DFT results

At the RPBE ΔSCF on r²SCAN+rVV10 geometries level, a surface Ru atom (bonded to H, 6 Al and 4 Ru; level with the adsorbate-free surface's top heavy atom; one of 2 alike) beside reacted SiH3 (split into SiH (on Ru) and 2 × H (on Ru)) on clean RuAl(110) (surface coverage 1.00 nm⁻²) (remark: its lab check passed, but had no case like this; other products may be lower) shows a XPS chemical shift of Ru 3d5/2 from the substrate component of -0.05 eV.
According to optB88-vdW//rev-vdW-DF2, MoO₂Br₂* dissociation to MoO₂Br* + Br* on NH/Mo(110) with 10.7 NH species/nm² (simulation cell of 1.12 nm² in the surface plane) (remark: the same calculation in rev-vdW-DF2 missed its lab check on clean surfaces' barriers; the layer rearranges into a higher form than its reference, and a lower one may exist; the barrier may be far too high, as the path may not begin at the reactant's lowest pose; the saddle has no imaginary mode on a rigid slab) has a reaction barrier measured from the adsorbed reactant of 0.97 eV.
At the r²SCAN+rVV10 level, a C atom (bonded to 2 H, C and S) of intact adsorbed EtSH on aminated (001)-oriented monoclinic HfO₂ with surface densities of 3.8 nm⁻² for bridging NH₂ and 3.8 nm⁻² for bridging OH (surface coverage 0.95 nm⁻²) (remark: the surface is metastable, as it has a lower form) shows a bond distance R(C–H) of 1.09 Å, a r(C-C) of 1.52 Å, a bond distance R(C–S) of 1.82 Å and a height above the topmost non-hydrogen atom of the adsorbate-free surface of 2.4 Å.
According to r²SCAN+rVV10, the etch step (*Si)2SiCl2 + HCl(g) → (*Si)SiCl3 + *SiH (HCl breaking the Si-Si back bond; once the site has reacted with 1 HCl) on Si(100)-(2×1), with one H on each dimer atom (1.18 nm² cell) (remark: this method missed its lab check on barriers; a higher saddle may lie on the way; a lower path may exist; other bonds change too) has an activation barrier relative to the adsorbed state of 1.84 eV, an energy of the transition state relative to the isolated reactants of 1.68 eV and a backward barrier from an intermediate of 1.40 eV.
At the HISS level, a Si vacancy near the interface of pseudomorphic Si0.75Ge0.25 on Si(001) (3.4 Å into the Si0.75Ge0.25 from interface 1, at a site bonded to 4 Si) (remark: one site in one model; one charge is only metastable; the same calculation in HSE06 missed its lab check) shows a thermodynamic charge transition level ε(+2/+1) referenced to the Si₀.₇₅Ge₀.₂₅ valence band maximum of -0.17 eV.
According to r²SCAN+rVV10, the reaction SiHCl3(g) → SiCl3* + H* (dissociative adsorption) at neighbouring atoms of two dimers in one row (bare Ge and bare Ge) on clean (001) surface of silicon with 2×1 periodicity (2.36 nm² slab cell) (remark: not checked against measurements) has an adsorption energy prior to reaction, negative for binding of -0.43 eV.
According to a collision-limit estimate on ωB97M(2)//PBE0-D3(BJ), the gas-phase reaction SeMe(CF3) → SeMe + CF3 (remark: not checked against measurements) has a log₁₀ of the upper-bound high-pressure-limit rate coefficient in s⁻¹ at 200 °C of -11.9, a log₁₀ of the upper-bound high-pressure-limit rate coefficient in s⁻¹ at 300 °C of -6.6 and a log₁₀ of the upper-bound high-pressure-limit rate coefficient in s⁻¹ at 400 °C of -2.9.
According to PBEsol + SOC + Landauer transport, the fcc Cu(111) / bcc W(110) junction (stacking from bottom to top, 10:8 coincidence cell, strain ≤ 1.2%, close-packed rows rotated by 6° from one crystal to the next) (remark: the same calculation in r2SCAN missed its lab check; an idealized interface) has a specific resistance (resistance × area) of 2.76 fΩ m², a 1 − T̄ for electrons incident from the lower Cu (T̄ = mean transmission probability) of 76.7 %, a mean probability of electron backscattering into the upper W for incidence from that side of 66.4 % and a ballistic Landauer conductance per unit area of 0.2590 ×10¹⁵ S/m².
At the r2SCAN level, an In atom (bonded to 6 O; 3.84 Å from the defect) at an O vacancy holding one H (charge +1; as H on metal; the missing O was bonded to 2 In, 1 Ga and 1 Zn; nearest metals Ga at 1.8 Å, Zn at 2.0 Å, In at 2.5 Å, In at 3.1 Å and In at 3.7 Å) in amorphous InGaZnO4 of low density (5.24 g/cm³) (remark: such values missed their lab check, which had only other elements; a learned potential made the glass; the sign means little, as η is near 1) shows a ¹¹⁵In nuclear quadrupole coupling constant (C_Q) of 220 MHz and a quadrupolar asymmetry parameter η_Q of 0.94.
At the harmonic transition-state theory on rev-vdW-DF2 level, the transfer of one hydrogen atom from CH₃OH* to the surface, leaving CH₃O*, on Ru(0001) initially covered with 1.3 EtCp groups/nm² (simulation cell of 1.59 nm² in the surface plane) (remark: this method missed its lab check on clean surfaces' barriers; any barrier to entering the layer is left out) shows a log10 of the reactive sticking probability at 300 °C, assuming no blocking by the layer of -1.3.
At the r²SCAN + T-matrix and Boltzmann transport level, a C_P center in zinc blende BP (space group F4̄3m) (1×10²⁰ cm⁻³ of defects in the -1 charge state, neglecting phonon-carrier scattering) (remark: this method missed its lab check on dopants that give free carriers) shows a mean phonon relaxation rate due to defect scattering at 1.5 THz of 0.013 ns⁻¹, a mean phonon relaxation rate due to defect scattering at 2 THz of 0.040 ns⁻¹, a mean phonon relaxation rate due to defect scattering at 3 THz of 0.19 ns⁻¹, a mean phonon relaxation rate due to defect scattering at 4 THz of 0.60 ns⁻¹, a mean phonon relaxation rate due to defect scattering at 6 THz of 3.6 ns⁻¹ and a mean phonon relaxation rate due to defect scattering at 8 THz of 21 ns⁻¹.
According to rev-vdW-DF2, SiH₃Cl(ads) on HfSi(210) (Si-term., b < c < a) (remark: this method missed its lab check) has an adsorption energy E_ads (negative = bound) of -1.59 eV and a formation energy w.r.t. SiH₄(g) + HCl(g) + H₂(g) of -2.34 eV.